Within PBEsol ΔSCF on r2SCAN+rVV10 geometries, a surface Al atom (bonded to 4 O and F, and to O of the adsorbate; 1.7 Å below the adsorbate-free surface's top heavy atom) beside intact adsorbed acetic acid on Al$_{2}$O$_{3}$ (amorphous, 7.2 surface F per nm²) (coverage = 0.90/nm2) (remark: its lab check passed, but had no case like this; one small patch, and a learned potential made the glass; the surface is metastable, as it has a lower form) is found to have a core-level Al 2p3/2 binding-energy shift (relative to the substrate's own line) of 0.64 eV.

Within r2SCAN ΔSCF on r2SCAN+rVV10 geometries, a surface Al atom (bonded to 3 N, and to Br of the adsorbate; 0.1 Å above the adsorbate-free surface's top heavy atom) beside reacted HBr (split into Br (on Al) and H (on N)) on pristine AlN (10$\bar{1}$0) facet (coverage = 1.08/nm2) (remark: its lab check passed, but had no case like this; other products may be lower) is found to have a core-level Al 2p3/2 binding-energy shift (relative to the substrate's own line) of 0.79 eV, an initial-state part of the Al 2p3/2 shift (relative to the substrate's own line) of 0.65 eV and a final-state (screening) part of the Al 2p3/2 shift (relative to the substrate's own line) of 0.14 eV.

Within RPBE ΔSCF on r2SCAN+rVV10 geometries, a surface Al atom (bonded to 6 Ru and 4 Al, and to Ga of the adsorbate; 0.1 Å below the adsorbate-free surface's top heavy atom; one of 2 alike) beside reacted GaEt3 (split into C2H5Ga (on Al and Ru) and 2 × C2H5 (on Ru)) on pristine RuAl (110) facet (coverage = 1.00/nm2) (remark: its lab check passed, but had no case like this; other products may be lower) is found to have a core-level Al 2p3/2 binding-energy shift (relative to the substrate's own line) of 0.70 eV.